Task: estimate the r2SCAN+U+rVV10 result for manganese niobium chloride (MnNbCl6) (P-31c) (remark: the magnetic order is undecided).
Answer: max. atomic moment 4.48 μ_B, magnetisation μ_0M 0.35 T and FM stabilisation energy against the most favourable competing order 0.0 meV per magnetic atom

Q: What does r2SCANh give for Cu1 F1 Nb1 O3 (P-1)?
A: The max. atomic moment is 0.74 μ_B, the magnetisation μ_0M is 0.00 T and the FM stabilisation energy against the most favourable competing order is -1 meV per magnetic atom.